First-principles data

## Ti<sub>3</sub>C<sub>2</sub>Si (No. 194), Sn dopant on a Si site (Sn<sub>Si</sub>), on 1 of 8 sublattice sites
r2SCAN results
ΔE<sub>sub</sub>: 0.46 eV

## YNi3Cu2 (P6/mmm), Au substituting for Cu, 1 in 12
r2SCAN results
ΔE<sub>sub</sub>: -0.12 eV

## hexagonal InGaO<sub>3</sub>, Al dopant on an In site (Al<sub>In</sub>), on 1 of 8 sublattice sites
r2SCAN results
ΔE<sub>sub</sub>: -2.82 eV

## C15 TaV<sub>2</sub> (No. 227), Cd dopant on a vanadium site (Cd<sub>V</sub>), on 1 of 16 sublattice sites
vdW-DF-cx results
remark: doubtful: it includes the strain energy of another functional's geometry
ΔE<sub>sub</sub>: 0.98 eV

## ordered Hf<sub>0.5</sub>Zr<sub>0.5</sub>Cr<sub>2</sub> (No. 216), Ti dopant on a Hf site (Ti<sub>Hf</sub>), on 1 of 4 sublattice sites
PBEsol results
ΔE<sub>sub</sub>: 0.08 eV

## ordered Ga<sub>0.8</sub>Al<sub>0.2</sub>P<sub>0.2</sub>Sb<sub>0.8</sub> (No. 160), Si dopant on a Ga site (Si<sub>Ga</sub>) (site 3 of 4), on 1 of 12 sublattice sites
r2SCAN+SOC results
remark: doubtful: it includes the strain energy of another functional's geometry
ΔE<sub>sub</sub>: 1.49 eV

## WAl<sub>5</sub> (No. 182), Ru dopant on a W site (Ru<sub>W</sub>), on 1 of 6 sublattice sites
r2SCAN+rVV10 results
ΔE<sub>sub</sub>: -0.79 eV

## MgRh<sub>4</sub>Zn<sub>2</sub>In (No. 123), Au dopant on a Mg site (Au<sub>Mg</sub>), on 1 of 4 sublattice sites
LDA results
remark: doubtful: it includes the strain energy of another functional's geometry
ΔE<sub>sub</sub>: 1.59 eV

## defect chalcopyrite ZnAl<sub>2</sub>Te<sub>4</sub>, Hg dopant on an Al site (Hg<sub>Al</sub>) (site 2 of 2), on 1 of 10 sublattice sites
r2SCAN results
ΔE<sub>sub</sub>: 1.84 eV

## Sr2CuGa (R3m), Zr substituting for Sr (site 1 of 2), 1 in 14
r2SCAN+D3(BJ)-ATM results
remark: doubtful: it includes the strain energy of another functional's geometry
ΔE<sub>sub</sub>: 1.09 eV

## TiTaMoRu (No. 216), Sc dopant on a Ta site (Sc<sub>Ta</sub>), on 1 of 8 sublattice sites
r2SCAN results
ΔE<sub>sub</sub>: 0.98 eV

## YCo<sub>2</sub>Ga<sub>2</sub> (No. 67), Ti dopant on an Y site (Ti<sub>Y</sub>), on 1 of 6 sublattice sites
vdW-DF-cx results
remark: doubtful: it includes the strain energy of another functional's geometry
ΔE<sub>sub</sub>: 1.79 eV